DFT results

compound, symmetry, method, result
Ca2Fe2O7, Fd-3m, r2SCAN+U, permittivity at 633 nm (ε1) 5.7; permittivity at 633 nm (ε2) 12
Sr2RhIr3, R-3m, r²SCAN, states at Fermi level with spin-orbit coupling 0.92 per eV per atom